Simulation summary

Formula & Symmetry & System & Method & Remark & Result \\
\hline
CsKIn2Pb2 & P4mm & Sr substituting for K, 1 in 4 & r²SCAN & doubtful & density of states within about 0.4 eV of the Fermi energy 0.206 states/eV per atom \\
Rb₂NiBi₂ & Cmcm, no. 63 & - & r²SCAN & - & atomic volume 36 Å³/atom \\
D019 WIr₃ & P6₃/mmc, no. 194 & Ru-for-W substitution (Ru_W), 1-in-6 replacement & HSE & - & ΔE_sub 2.0 eV \\
TaNb2Mo3 & P4/mmm & (110) surface, 9.0 Å film & HSE & - & E_vac − E_F 4.5 eV \\
CaZn₂Al₂ & - & (100)-oriented film, thickness ~8 Å, Si replacing the outermost Al atoms & r²SCAN & - & calculated VBM–CBM gap 0.0 eV \\
MgHf₂C & P6₃/mmc, no. 194 & - & r²SCAN & - & unit-cell parameter a 3.279 Å; unit-cell parameter c 15.66 Å \\
RuNi2Cu2 & R-3m & (10-11) surface, 8.8 Å film & GGA-PBEsol & - & density of states within about 0.2 eV of the Fermi energy 1.185 states/eV per atom \\
C15 ZrCr₂ & Fd3̄m, no. 227 & - & LAK & - & density of states within about 0.4 eV of the Fermi energy 0.770 states/eV per atom \\